{"formula": "CaMgAg", "sg": "P-62m, #189", "xc": "r2SCAN", "E_f [eV/atom]": -0.26}
{"formula": "Sr6ZnIr2O12", "sg": "C2/m", "xc": "r2SCAN", "44 component of the elastic stiffness tensor in Voigt notation [GPa]": 63.1, "55 component of the elastic stiffness tensor in Voigt notation [GPa]": 62.7, "66 component of the elastic stiffness tensor in Voigt notation [GPa]": 77.4, "15 component of the elastic stiffness tensor in Voigt notation [GPa]": -0.7, "25 component of the elastic stiffness tensor in Voigt notation [GPa]": -0.9, "35 component of the elastic stiffness tensor in Voigt notation [GPa]": 1.2}